formula  space group  case  method  remark  result
ordered Mg0.4Hg0.6Te  F222, no. 22  -  HISS  -  calculated E_gap 1.33 eV
(11-20)-oriented Co2PdNi surface  P-6m2, no. 187  film thickness 7.7 Å  PBEsol  -  electronic density of states near the Fermi level (within about 0.2 eV) 1.194 states/eV per atom; spin polarization around the Fermi energy -78.44 %; largest single-site spin moment (m_max) 1.981 Bohr magnetons
YRhGe  Pnma, no. 62  neutral vacancy on the Ge sublattice (V_Ge), 24 atoms per supercell, pure elements as reference  HSE06  doubtful: it includes the strain energy of another functional's geometry  ΔEf 2.87 eV
SrPtAgGa2  P4/nmm  (100) surface, 4.4 Å film  HSE06  -  electronic density of states near the Fermi level (within about 0.2 eV) 0.445 states/eV per atom
CuV2F12  -  O on the F site (O_F) (site 6 of 6) in a sheet, with 8.33% oxygen  HSE06  doubtful  conduction band minimum below the vacuum level 7.34 eV
Ag3SiTe4  Pmn21  neutral Si vacancy, 32-atom cell  HSE06  -  electronic density of states near the Fermi level (within about 0.4 eV) 0.387 states/eV per atom
IrNi3Se8  -  neutral vacancy on the Se sublattice (V_Se) (next to 3 Ni) in a sheet, 36-atom supercell  BLYP  -  electronic density of states near the Fermi level (within about 0.4 eV) 0.560 states/eV per atom
HfTaC2  R-3m, no. 166  neutral vacancy on the Hf sublattice (V_Hf), 28 atoms per supercell, pure elements as reference  TPSS  doubtful: it includes the strain energy of another functional's geometry  ΔEf 6.39 eV
Mg2La3In  C2/m, no. 12  Hg on the In site (Hg_In), site fraction 1/4  r²SCAN  -  energy of substitution 0.21 eV
pyrite-type PdSe2  -  W on the Pd site (W_Pd), site fraction 1/8  N12  -  energy of substitution 0.47 eV
ScFe6Ge4  R-3m, no. 166  -  r²SCAN+rVV10  not the ground state; doubtful: it includes the strain energy of another functional's geometry  E_form -0.25 eV atom⁻¹
MoAs  P3m1, no. 156  neutral Mo self-interstitial (Mo_i), 36-atom supercell, As-rich conditions  r²SCAN  -  ΔEf 6.82 eV
(11-20)-oriented RbZnP surface  P-6m2, no. 187  film thickness 8.1 Å  r²SCAN  -  ionization potential (IP) 3.47 eV
Ni4AgAl5  P4/mmm  (110) surface, 8.1 Å film  r²SCAN+rVV10  -  work function 4.78 eV
YAsTe  P4/nmm  neutral Y-on-Te antisite, 48-atom cell, from the pure elements  PBEsol  doubtful: the cells may differ in a second way, such as a distortion that only some of them made, so their differences needn't come from the stated change  ΔEf 1.56 eV
Sr2CoPtO6  -  thin film exposing the (100) face, thickness ~8 Å, S replacing the outermost O atoms  r²SCAN  -  electronic density of states near the Fermi level (within about 0.2 eV) 0.254 states/eV per atom; spin polarization around the Fermi energy -6.68 %; largest single-site spin moment (m_max) 2.596 Bohr magnetons
Mo2SSe2Te  Cm, no. 8  -  LDA  -  calculated E_gap 0.70 eV
(101)-oriented Pt5Al surface  P4/mmm, no. 123  film thickness 10.8 Å  MACE-MPA-0 (machine-learned potential)  -  surface energy per unit area 1.75 J/m2
Ta2Si  Pnma, no. 62  -  r²SCAN  -  electronic density of states near the Fermi level (within about 0.4 eV) 0.332 states/eV per atom
Y2FeGa6  -  thin film exposing the (111) face, roughly 15 angstroms thick, using the ordered phase's crystallographic axes, outermost gallium atoms replaced by zinc  r²SCAN  -  electronic density of states near the Fermi level (within about 0.2 eV) 0.415 states/eV per atom; spin polarization around the Fermi energy -0.64 %; largest single-site spin moment (m_max) 2.553 Bohr magnetons
TiSe2  -  thin film exposing the (001) face, thickness ~8 Å, S replacing the outermost Se atoms  HSE06  -  ionization potential (IP) 5.92 eV
V4AgGaC2  P-6m2, no. 187  -  PBEsol  -  electronic density of states near the Fermi level (within about 0.4 eV) 0.568 states/eV per atom
(100)-oriented Zr2PdAl2 surface  P4/mbm, no. 127  film thickness 19.4 Å  HSE12  -  work function 3.41 eV
(10-10)-oriented Ta2PtAl3 surface  P63/mmc, no. 194  film thickness 13.4 Å  r²SCAN  -  average nearest-neighbor distance 2.602 Å; vertical distance between the film's topmost and bottommost nuclei 12.24 Å; shortest interatomic distance 2.400 Å